DFT results

Crystal & System & Method & Remark & net Bader charge of the hafnium atom in the ground state [e] & Bader charge of Hf with the core hole (hole charge included) [e] \\
\hline
amorphous HfO$_2$ surface with OH at an areal density of 6.7 nm⁻² & surface Hf atom (bonded to 6 O, and to I of the adsorbate; 3.2 Å below the adsorbate-free surface's top heavy atom) beside reacted HI (split into I (on Hf) and H (on O)), areal coverage of 0.84 per square nanometer & r2SCAN on r2SCAN+rVV10 geometries & one small patch, and a learned potential made the glass; other products may be lower & 2.60 & 2.69 \\